| formula | system | functional | remark | result |
|---|---|---|---|---|
| amorphous SiO2 surface with an OH density of 4.1 nm⁻² | reaction O-H* + MoO2Cl2 → O-MoO2Cl* + HCl at a full inhibitor layer of 1,3-dimethylimidazol-2-ylidene (bound by IMe + H* → C5H9N2*; 0.7 per nm²), 1.45 nm² supercell | ωB97M-V//r2SCAN+rVV10 | not checked against measurements; one patch of a glass that a learned potential made; the slab has a lower form | apparent barrier (transition state vs. separated reactants) -0.18 eV; activation energy Ea referenced to the adsorbed state 1.34 eV; reaction energy with the products still adsorbed, referenced to the separated reactants -0.36 eV |
| amorphous HfO2 surface with an OH density of 6.7 nm⁻² | reaction HfCl4 → HfCl3* + Cl* at a full inhibitor layer of (dimethylamino)trimethylsilane (bound by SiMe3(NMe2) + H* → SiC3H9* + C2H7N; 2.5 per nm²), less one molecule per cell,, 1.19 nm² supercell | ωB97M-V//r2SCAN+rVV10 | not checked against measurements; an unconfirmed saddle; one patch of a glass that a learned potential made | apparent barrier (transition state vs. separated reactants) -1.71 eV; activation energy Ea referenced to the adsorbed state 0.90 eV; TS energy on the inhibited surface relative to that on the uninhibited surface, each at its best site 0.84 eV |
| clean Ru(0001) surface | reaction [C2H5S]* + Ru(EtCp)2 → EtCp* + [C2H5S]Ru(EtCp) (Ru(EtCp)2 = bis(ethylcyclopentadienyl)ruthenium) at a full inhibitor layer of diethyl sulfide (bound by Et2S → C2H5S* + C2H5*; 2.5 per nm²), 1.57 nm² supercell | optB88-vdW//r2SCAN+rVV10 | not checked against measurements; from a constrained structure, not a true saddle | apparent barrier (transition state vs. separated reactants) 1.40 eV; activation energy Ea referenced to the adsorbed state 2.42 eV |
| amorphous Al2O3 surface with an OH density of 7.2 nm⁻² | reaction O-[C4H12NSi]* + Ru(EtCp)2 → O-Ru(EtCp)* + [C4H12NSi]EtCp (Ru(EtCp)2 = bis(ethylcyclopentadienyl)ruthenium) at a full inhibitor layer of bis(dimethylamino)dimethylsilane (bound by SiMe2(NMe2)2 + H* → SiC4H12N* + C2H7N; 1.8 per nm²), less one molecule per cell,, 1.11 nm² supercell | HSE06-D3(BJ)//r2SCAN+rVV10 | not checked against measurements; a higher saddle may lie on the way; from a constrained structure, not a true saddle; one patch of a glass that a learned potential made; the slab has a lower form | apparent barrier (transition state vs. separated reactants) 3.30 eV; activation energy Ea referenced to the adsorbed state 4.58 eV |
| clean W(110) surface | reaction Hf(NEtMe)4 → C12H31HfN4* + H* (by C-H scission; Hf(NEtMe)4 = tetrakis(ethylmethylamido)hafnium) at a full inhibitor layer of bis(dimethylamino)dimethylsilane (bound by SiMe2(NMe2)2 → SiC4H12N* + C2H6N*; 1.3 per nm²), less one molecule per cell,, 1.48 nm² supercell | optB88-vdW//r2SCAN+rVV10 | not checked against measurements | apparent barrier (transition state vs. separated reactants) -1.42 eV; activation energy Ea referenced to the adsorbed state 0.43 eV; TS energy on the inhibited surface relative to that on the uninhibited surface, each at its best site 1.30 eV; reaction energy with the products still adsorbed, referenced to the separated reactants -2.42 eV |
| a-Si3N4 with 4.3 NH2/nm² and 4.3 NH/nm² | reaction [C6H4N3]* + MoO2Cl2 → Cl* + [C6H4N3]MoO2Cl at a full inhibitor layer of benzotriazole (bound by benzotriazole + NH2* → C6H4N3* + NH3; 3.4 per nm²), less one molecule per cell,, 1.16 nm² supercell | optB88-vdW//r2SCAN+rVV10 | not checked against measurements; from a constrained structure, not a true saddle; its edge-sharing tetrahedra may be unusually reactive; one patch of a glass that a learned potential made; the slab has a lower form | apparent barrier (transition state vs. separated reactants) -0.14 eV; activation energy Ea referenced to the adsorbed state 1.14 eV |
| clean Mo(110) surface | reaction [C5H7O2]* + Hf(NMe2)4 → NMe2* + [C5H7O2]Hf(NMe2)3* (Hf(NMe2)4 = tetrakis(dimethylamido)hafnium) at a full inhibitor layer of acetylacetone (enol) (bound by Hacac → C5H7O2* + ½ H2; 3.3 per nm²), 1.54 nm² supercell | r2SCAN+rVV10 | not checked against measurements; a higher saddle may lie on the way; an unconfirmed saddle | apparent barrier (transition state vs. separated reactants) 2.18 eV; activation energy Ea referenced to the adsorbed state 2.94 eV |